DFT results

Task: estimate the PBEsol result for CrGa (space group Pm-3m) (+1.6% uniaxial strain along [111], other dimensions held).
Answer: density of states within about 0.4 eV of the Fermi level 0.877 states/eV per atom, largest spin moment on one atom 2.644 μB, energy relative to the unstrained cell 1.855 meV/atom and uniaxial stress, positive in tension 3.079 GPa

Q: What does LAK give for NbWTi2O8 (space group C222)?
A: The density of states within about 0.4 eV of the Fermi level is 0.445 states/eV per atom.

Q: What does OFR2 give for Al₆CuRu₂ (space group C2/m, no. 12) (C2/m-ordered)?
A: The density of states within about 0.4 eV of the Fermi level is 0.470 states/eV per atom.

Task: estimate the mBEEF result for AlMo₁₂Ti (space group P2/m, no. 10).
Answer: density of states within about 0.4 eV of the Fermi level 0.608 states/eV per atom

Q: What does PBEsol give for ordered Hf₀.₂₅Zr₀.₂₅Ti₀.₅NiSi (space group Cm, no. 8) (under uniaxial strain of +2.4% in the [100] direction)?
A: The density of states within about 0.4 eV of the Fermi level is 0.704 states/eV per atom, the energy relative to the unstrained cell is 1.642 meV/atom and the uniaxial stress, positive in tension is 1.950 GPa.

Task: estimate the r2SCAN result for Ag₃Cu₃Pt (space group Cmcm, no. 63) ((100) in-plane biaxial strain of +0.5%).
Answer: density of states within about 0.4 eV of the Fermi level 0.286 states/eV per atom, energy relative to the unstrained cell 0.394 meV/atom and mean in-plane stress, positive in tension 0.888 GPa

Task: estimate the HSE06 result for CuPbSe₃Sn (space group P2₁/m, no. 11).
Answer: density of states within about 0.4 eV of the Fermi level 0.293 states/eV per atom

Task: estimate the r2SCAN+SOC result for BaLuO₈P₂ (space group P-3m1, no. 164).
Answer: density of states within about 0.4 eV of the Fermi level 0.814 states/eV per atom